DFT results

Task: estimate the transition-state theory on HSE06-D3(BJ)//r²SCAN+rVV10 result for the reaction O-H* + Hf(NMe2)4 → O-Hf(NMe2)3* + HNMe2 (with further changes of bonds; Hf(NMe2)4 = tetrakis(dimethylamido)hafnium) on amorphous Si2N2O functionalized with NH2 at 1.7/nm², OH at 3.4/nm² and NH at 3.4/nm² (supercell area 1.18 nm², p_gas = 10 Pa) (remark: r2SCAN+rVV10 missed its lab check on sticking probabilities; its edge-sharing tetrahedra may be unusually reactive; one patch of a glass that a learned potential made; the slab has a lower form; with estimated vibrations).
Answer: log10 γ (γ = reaction probability per collision) at 250 °C -1.5

Q: What does transition-state theory with Eckart tunneling on ωB97M-V//ωB97X-D3(BJ) give for the gas-phase abstraction Nb((CH3)3CN)(N(CH3)2)3 + H → Nb((CH3)3CN)(CH3NCH2)(N(CH3)2)2 + H2 (remark: not checked against measurements)?
A: The common logarithm of the limiting high-pressure reaction probability per collision at 100 °C is -3.7, the common logarithm of the limiting high-pressure reaction probability per collision at 200 °C is -3.3, the common logarithm of the limiting high-pressure reaction probability per collision at 300 °C is -3.1 and the common logarithm of the limiting high-pressure reaction probability per collision at 400 °C is -2.9.

Task: estimate the transition-state theory with Eckart tunneling on ωB97M-V//ωB97X-D3(BJ) result for the gas-phase abstraction Ru(cymene)(chd) + OH → Ru(cyclo[C(C(CH3)2)CHCHC(CH3)CHCH])(chd) + H2O (chd: 1,3-cyclohexadiene, cymene: p-cymene) (remark: not checked against measurements; overstated, as the saddle lies below the reactants).
Answer: common logarithm of the limiting high-pressure reaction probability per collision at 100 °C 0.0, common logarithm of the limiting high-pressure reaction probability per collision at 200 °C -0.2, common logarithm of the limiting high-pressure reaction probability per collision at 300 °C -0.6 and common logarithm of the limiting high-pressure reaction probability per collision at 400 °C -1.0

Task: estimate the transition-state theory on r²SCAN+rVV10 result for the reaction [C4H9S]* + WCl5 → Cl* + [C4H9S]WCl4 at a full inhibitor layer of butanethiol (bound by BuSH → C4H9S* + ½ H2; 5.6 per nm²), less one molecule per cell, on clean TiN(100) (supercell area 1.78 nm², p_gas = 10 Pa) (remark: not checked against measurements; from a constrained structure, not a true saddle; the reference layer relaxed to a lower form; the top may be a constrained point on the way into the layer; with estimated vibrations).
Answer: log10 γ (γ = reaction probability per collision) at 400 °C -6.2

Task: estimate the transition-state theory with Eckart tunneling on ωB97M-V//ωB97X-D3(BJ) result for the gas-phase protolysis Si(CH3)3(N(CH3)2) + CH3OH → Si(CH3)2(N(CH3)2)(OCH3) + CH4 (remark: this method missed its lab check on rates).
Answer: common logarithm of the limiting high-pressure reaction probability per collision at 100 °C -30.3, common logarithm of the limiting high-pressure reaction probability per collision at 200 °C -25.3, common logarithm of the limiting high-pressure reaction probability per collision at 300 °C -21.9 and common logarithm of the limiting high-pressure reaction probability per collision at 400 °C -19.5

Q: What does transition-state theory on HSE06-D3(BJ)//r²SCAN+rVV10 give for the reaction [C4H9O3P]H* + HfCl4 → [C4H9O3P]HfCl3* + HCl at a full inhibitor layer of butylphosphonic acid (bound by BuPO3H2 + OH* → PC4H10O3* + H2O; 0.7 per nm²) on methylated amorphous SiO2 with 2.8 Si-CH3/nm² and 1.4 OH/nm² (model of SiOCH) (supercell area 1.45 nm², p_gas = 10 Pa) (remark: not checked against measurements; no saddle was found; one patch of a glass that a learned potential made; the products lie above the transition state; the slab may have a lower form; with estimated vibrations)?
A: The log10 γ (γ = reaction probability per collision) at 250 °C is 0.0.

Task: estimate the transition-state theory on optB88-vdW//r²SCAN+rVV10 result for the reaction O-H* + Hf(NMe2)4 → O-Hf(NMe2)3* + HNMe2 (Hf(NMe2)4 = tetrakis(dimethylamido)hafnium) at a full inhibitor layer of acetic acid (bound by AcOH + OH* → C2H3O2* + H2O; 4.1 per nm²), less one molecule per cell, on amorphous MoO3 with an OH density of 4.1 nm⁻², as a model of native Mo oxide (supercell area 1.46 nm², p_gas = 10 Pa) (remark: not checked against measurements; a structure isn't fully relaxed; from a constrained structure, not a true saddle; one patch of a glass that a learned potential made; the reference layer relaxed to a lower form; the true top may be higher; with estimated vibrations).
Answer: log10 γ (γ = reaction probability per collision) at 250 °C 0.0

Q: What does transition-state theory with Eckart tunneling on ωB97M-V//ωB97X-D3(BJ) give for the gas-phase oxidative addition Ir(EtCp) + CH4 → IrH(EtCp)(CH3) (remark: this method missed its lab check on rates; needs a change of spin, so may be far slower; overstated, as the saddle lies below the reactants; may be far slower at low pressure; strong spin-orbit coupling is left out)?
A: The log10 of the singlet-channel reaction efficiency k/k_coll at 100 °C in the high-pressure limit is 0.0, the log10 of the singlet-channel reaction efficiency k/k_coll at 200 °C in the high-pressure limit is -0.1, the log10 of the singlet-channel reaction efficiency k/k_coll at 300 °C in the high-pressure limit is -0.6 and the log10 of the singlet-channel reaction efficiency k/k_coll at 400 °C in the high-pressure limit is -1.1.

Task: estimate the transition-state theory with Eckart tunneling on ωB97M-V//ωB97X-D3(BJ) result for the gas-phase silylation Pt(CH2CHCH2)2 + SiH4 → Pt(CH2CHCH2)(SiH3) + CH3CHCH2 (remark: not checked against measurements; part of the path wasn't followed, so the barrier may be higher; the pair may be trapped as a complex).
Answer: common logarithm of the limiting high-pressure reaction probability per collision at 100 °C -8.7, common logarithm of the limiting high-pressure reaction probability per collision at 200 °C -7.4, common logarithm of the limiting high-pressure reaction probability per collision at 300 °C -6.6 and common logarithm of the limiting high-pressure reaction probability per collision at 400 °C -6.0

Q: What does transition-state theory with Eckart tunneling on ωB97M-V//ωB97X-D3(BJ) give for the ligand redistribution GeH4(g) + SiH3N(CH3)2(g) → GeH3N(CH3)2(g) + SiH4(g) (remark: not checked against measurements)?
A: The common logarithm of the limiting high-pressure reaction probability per collision at 100 °C is -24.9, the common logarithm of the limiting high-pressure reaction probability per collision at 200 °C is -20.6, the common logarithm of the limiting high-pressure reaction probability per collision at 300 °C is -17.8 and the common logarithm of the limiting high-pressure reaction probability per collision at 400 °C is -15.8.

Task: estimate the transition-state theory with Eckart tunneling on ωB97M-V//ωB97X-D3(BJ) result for gas-phase H2O activation by CuCl through oxidative addition to yield CuH(OH)Cl (remark: this method missed its lab check on rates; needs a change of spin, so may be far slower; may be far slower at low pressure; a path in another spin may be far faster).
Answer: decadic logarithm of the limiting high-pressure reaction probability per collision for the S = 1 pathway at 100 °C -43.5, decadic logarithm of the limiting high-pressure reaction probability per collision for the S = 1 pathway at 200 °C -34.9, decadic logarithm of the limiting high-pressure reaction probability per collision for the S = 1 pathway at 300 °C -29.2 and decadic logarithm of the limiting high-pressure reaction probability per collision for the S = 1 pathway at 400 °C -25.1

Q: What does transition-state theory with Eckart tunneling on ωB97M-V//ωB97X-D3(BJ) give for the gas-phase reaction Hf(CH3)2Cp2 + cyclo[CH2SiH2CH2SiH2] → Hf(CH2SiH2CH2SiH2CH3)(CH3)Cp2 (second reactant: a molecular model of a carbosilane ring of two Si; surface modeled: a low-k organosilicate) (remark: not checked against measurements; another of the model's groups binds in the highest saddle, which may lie too low)?
A: The common logarithm of the limiting high-pressure reaction probability per collision at 100 °C is -29.7, the common logarithm of the limiting high-pressure reaction probability per collision at 200 °C is -25.2, the common logarithm of the limiting high-pressure reaction probability per collision at 300 °C is -22.2 and the common logarithm of the limiting high-pressure reaction probability per collision at 400 °C is -20.1.

Task: estimate the transition-state theory on optB88-vdW//r²SCAN+rVV10 result for the reaction OH* + aniline → NHPh* + H2O on amorphous-like RuO2 layer on Ru(0001) with 3.8 surface OH per nm² (modelling Ru's native oxide) (supercell area 1.57 nm², p_gas = 10 Pa) (remark: r2SCAN+rVV10 missed its lab check on sticking probabilities; a lower path may exist; its electronic state is in doubt; no saddle was found; one patch of a glass that a learned potential made).
Answer: log10 γ (γ = reaction probability per collision) at 250 °C -1.3

Task: estimate the transition-state theory on r²SCAN+rVV10 result for the reaction N-H* + MoO2Cl2 → N-MoO2Cl* + HCl on AlN(0001), with NH2 on three in four of the top Al atoms and NH3 on the rest (1.00 nm² cell, gas at 10 Pa) (remark: this method missed its lab check on sticking probabilities; a higher saddle may lie on the way; a lower path may exist; other bonds change too; the polar slab has an unscreened field; the saddle may be that of another motion).
Answer: log10 γ (γ = reaction probability per collision) at 250 °C -5.4

Task: estimate the transition-state theory on r²SCAN+rVV10 result for the reaction [C5H9O2]* + HfCl4 → Cl* + [C5H9O2]HfCl3* at a full inhibitor layer of pivalic acid (bound by tBuCOOH → C5H9O2* + ½ H2; 3.8 per nm²), less one molecule per cell, on bare Ru(0001) (1.57 nm² cell, gas at 10 Pa) (remark: not checked against measurements; an upper limit; with estimated vibrations).
Answer: log10 γ (γ = reaction probability per collision) at 250 °C 0.0

Task: estimate the transition-state theory with Eckart tunneling on ωB97M-V//ωB97X-D3(BJ) (ωB97X-V for some structures) result for the silyl-transfer reaction WOF4 + SiH4 → WO(SiH3)F3 + HF in the gas phase (remark: not checked against measurements).
Answer: common logarithm of the limiting high-pressure reaction probability per collision at 100 °C -30.4, common logarithm of the limiting high-pressure reaction probability per collision at 200 °C -24.7, common logarithm of the limiting high-pressure reaction probability per collision at 300 °C -20.9 and common logarithm of the limiting high-pressure reaction probability per collision at 400 °C -18.2